Relaxed structures from a DFT study of these cases:
- HfCl4 adsorbed on a full inhibitor layer of phenol (bound by phenol → C6H5O* + H*; 1.7 per nm²) on amorphous Si3N4 with 4.3 NH2 and 4.3 NH per nm²
- the reaction N-H* + HfCl4 → N-HfCl3* + HCl at a full inhibitor layer of phenol (bound by phenol → C6H5O* + H*; 1.7 per nm²) on amorphous Si3N4 with 4.3 NH2 and 4.3 NH per nm²
- the reaction [C6H5O]* + HfCl4 → Cl* + [C6H5O]HfCl3 at a full inhibitor layer of phenol (bound by phenol → C6H5O* + H*; 1.7 per nm²) on amorphous Si3N4 with 4.3 NH2 and 4.3 NH per nm²
- HfCl4 adsorbed on a full inhibitor layer of phenol (bound by phenol → C6H5O* + H*; 1.7 per nm²), less one molecule per cell, on amorphous Si3N4 with 4.3 NH2 and 4.3 NH per nm²
- the reaction N-H* + HfCl4 → N-HfCl3* + HCl at a full inhibitor layer of phenol (bound by phenol → C6H5O* + H*; 1.7 per nm²), less one molecule per cell, on amorphous Si3N4 with 4.3 NH2 and 4.3 NH per nm²
- the reaction [C6H5O]* + HfCl4 → Cl* + [C6H5O]HfCl3 at a full inhibitor layer of phenol (bound by phenol → C6H5O* + H*; 1.7 per nm²), less one molecule per cell, on amorphous Si3N4 with 4.3 NH2 and 4.3 NH per nm²

They can include metastable forms and reference structures, such as a clean host or a free molecule. Learned potentials proposed many of the starting structures, and made any amorphous part.

A slab (C6Cl4H34HfN46OSi31), relaxed in r2SCAN+rVV10 with the first 39 atoms held:
123
Lattice="10.7284 0 0 0.5929 10.8538 0 0 0 27.5" pbc="T T F"
H 2.188 4.547 6
H 5.754 2.33 6.18
H 10.494 4.261 6.169
H 3.997 7.335 6.398
H 6.981 8.052 6.417
H 3.483 2.948 6.589
H 6.258 10.457 6.727
H 5.228 4.859 6.786
Si 1.007 4.577 6.898
H 1.956 8.568 7.009
H 10.335 1.802 7.178
N 3.734 6.919 7.282
Si 5.192 1.868 7.478
N 3.711 2.662 7.536
N 8.811 6.255 7.483
H 2.967 10.382 7.474
N 5.474 0.144 7.553
H 8.732 0.884 7.605
H 11.187 8.916 7.608
N 0.959 6.191 7.706
Si 7.428 7.49 7.714
N 8.138 0.096 7.828
Si 4.791 5.75 7.882
Si 2.231 7.385 7.867
N 10.335 8.554 8.019
N 1.193 3.546 8.275
Si 10.277 6.88 8.401
N 3.258 10.443 8.433
Si 10.619 2.415 8.501
N 6.178 6.616 8.522
Si 6.697 0.455 8.707
N 6.376 2.136 8.839
Si 2.889 3.427 8.774
Si 9.291 9.658 8.783
Si 8.696 4.95 8.914
N 7.897 8.588 8.904
N 9.094 3.269 8.985
N 3.942 4.813 9.137
N 2.371 7.853 9.543
Si 2.228 0.792 9.615
N 0.51 1.13 9.568
Si 3.458 9.26 9.633
Si 7.538 3.028 9.794
N 9.81 5.936 9.782
N 7.251 4.728 9.857
N 3.07 2.24 10.002
Si 6.627 8.904 10.034
N 4.955 8.64 10.064
Si 6.418 6.183 10.209
N 7.042 10.532 10.349
N 9.595 10.555 10.335
Si 3.936 5.052 10.842
N 3.334 10.539 10.812
Si 10.501 0.255 10.924
Si 1.929 7.045 11.095
N 7.053 7.568 11.057
N 2.312 5.335 11.274
N 5.017 6.259 11.266
N 8.094 2.561 11.358
Si 10.045 5.717 11.447
Si 8.338 10.419 11.517
Si 3.637 2.396 11.647
N 4.643 3.72 11.589
Si 4.615 7.903 11.629
N 0.901 9.645 11.616
N 11.07 7.052 11.731
N 10.613 4.146 11.898
H 7.347 2.708 12.032
N 2.961 7.956 12.169
N 10.519 1.331 12.307
Si 9.57 2.8 12.292
Si 4.196 10.596 12.295
N 4.549 1.134 12.38
H 5.2 3.882 12.424
Si 10.554 8.558 12.411
N 8.884 8.907 12.379
Si 1.541 4.273 12.46
N 8.672 5.981 12.453
Si 7.929 7.494 12.48
N 2.223 2.663 12.606
N 5.157 9.186 12.701
Si 2.019 9.299 12.898
N 7.279 0.413 12.951
Si 1.27 1.376 13.287
H 8.755 5.496 13.34
N 2.833 10.734 13.37
Si 5.857 1.218 13.474
H 4.924 9.005 13.678
H 8.348 10.839 13.739
N 6.111 2.842 13.926
N 8.987 3.108 13.902
H 6.131 6.979 13.864
N 0.724 8.762 13.886
N 1.791 4.995 13.984
N 7.003 7.49 14.029
H 7.065 3.151 14.132
H 1.651 5.988 14.103
H 6.686 8.455 14.159
H 8.836 2.265 14.443
H 9.607 3.69 14.455
H 5.461 3.236 14.595
H 0.745 8.158 14.695
H 1.486 4.495 14.807
N 0.843 1.865 14.881
Cl 5.383 0.181 15.243
H 0.12 1.318 15.332
H 1.64 1.891 15.508
Cl 9.561 6.235 15.528
Hf 7.303 6.85 16.21
O 5.436 7.363 16.23
C 4.126 7.509 16.529
H 4.206 9.651 16.491
H 3.777 5.398 16.635
C 3.578 8.785 16.648
C 3.332 6.381 16.734
Cl 6.85 4.66 16.93
C 2.24 8.927 16.992
C 1.997 6.541 17.078
H 1.82 9.922 17.086
H 1.379 5.667 17.248
C 1.443 7.811 17.21
H 11.127 7.923 17.475
Cl 8.013 8.367 17.829

A slab (ClH29N46Si31), relaxed in r2SCAN+rVV10 with the first 39 atoms held:
107
Lattice="10.7284 0 0 0.5929 10.8538 0 0 0 27.5" pbc="T T F"
H 2.188 4.547 6
H 5.754 2.33 6.18
H 10.494 4.261 6.169
H 3.997 7.335 6.398
H 6.981 8.052 6.417
H 3.483 2.948 6.589
H 6.258 10.457 6.727
H 5.228 4.859 6.786
Si 1.007 4.577 6.898
H 1.956 8.568 7.009
H 10.335 1.802 7.178
N 3.734 6.919 7.282
Si 5.192 1.868 7.478
N 3.711 2.662 7.536
N 8.811 6.255 7.483
H 2.967 10.382 7.474
N 5.474 0.144 7.553
H 8.732 0.884 7.605
H 11.187 8.916 7.608
N 0.959 6.191 7.706
Si 7.428 7.49 7.714
N 8.138 0.096 7.828
Si 4.791 5.75 7.882
Si 2.231 7.385 7.867
N 10.335 8.554 8.019
N 1.193 3.546 8.275
Si 10.277 6.88 8.401
N 3.258 10.443 8.433
Si 10.619 2.415 8.501
N 6.178 6.616 8.522
Si 6.697 0.455 8.707
N 6.376 2.136 8.839
Si 2.889 3.427 8.774
Si 9.291 9.658 8.783
Si 8.696 4.95 8.914
N 7.897 8.588 8.904
N 9.094 3.269 8.985
N 3.942 4.813 9.137
N 2.371 7.853 9.543
Si 2.232 0.789 9.615
N 0.514 1.129 9.563
Si 3.469 9.255 9.63
Si 7.534 3.031 9.789
N 9.806 5.941 9.785
N 7.255 4.73 9.861
N 3.069 2.242 10.006
N 4.959 8.626 10.041
Si 6.63 8.904 10.044
Si 6.427 6.192 10.214
N 7.041 10.538 10.345
N 9.593 10.569 10.332
Si 3.94 5.054 10.837
N 3.343 10.537 10.812
Si 10.499 0.26 10.912
Si 1.943 7.05 11.093
N 7.047 7.574 11.076
N 2.318 5.336 11.281
N 5.021 6.251 11.26
N 8.084 2.558 11.357
Si 10.031 5.737 11.453
Si 8.334 10.42 11.515
Si 3.633 2.402 11.649
N 4.644 3.719 11.586
Si 4.661 7.9 11.631
N 0.902 9.652 11.607
N 11.08 7.057 11.728
N 10.603 4.154 11.892
H 7.336 2.694 12.031
N 2.985 7.96 12.164
N 10.519 1.339 12.295
Si 9.565 2.804 12.27
Si 4.203 10.593 12.297
N 4.536 1.148 12.398
H 5.206 3.901 12.41
Si 1.529 4.279 12.448
Si 10.544 8.565 12.386
N 8.881 8.919 12.363
N 8.689 6.019 12.487
N 2.22 2.678 12.616
Si 7.882 7.521 12.554
N 5.206 9.222 12.624
Si 2.03 9.295 12.872
N 7.272 0.413 12.965
Si 1.267 1.376 13.271
H 8.664 5.428 13.309
N 2.826 10.736 13.364
Si 5.845 1.208 13.482
H 5.338 9.052 13.612
H 8.313 10.793 13.743
N 8.996 3.11 13.898
N 0.727 8.758 13.873
N 6.103 2.827 13.955
N 1.739 5.009 13.987
H 1.574 6.001 14.073
N 7.117 7.535 14.082
H 7.037 3.174 14.167
H 8.75 2.239 14.359
H 6.555 6.775 14.429
H 5.393 3.266 14.525
H 9.752 3.495 14.456
H 0.772 8.088 14.626
H 7.016 8.373 14.63
H 1.437 4.503 14.807
N 0.826 1.859 14.876
Cl 5.315 0.167 15.25
H 0.13 1.26 15.306
H 1.631 1.863 15.493

A molecule (C6Cl3H5HfO), relaxed in r2SCAN+rVV10:
16
C6Cl3H5HfO
O 1.414 -0.205 0.001
C 0.078 0.037 -0.007
C -0.809 -1.029 0.097
C -2.174 -0.774 0.089
C -2.647 0.528 -0.021
C -1.747 1.582 -0.122
C -0.38 1.345 -0.116
H -0.422 -2.037 0.182
H -2.869 -1.601 0.169
H -3.713 0.72 -0.027
H -2.11 2.599 -0.207
H 0.335 2.154 -0.193
Hf 3.23 -0.686 0.031
Cl 4.095 -0.428 -2.103
Cl 4.336 0.696 1.527
Cl 3.381 -2.901 0.699
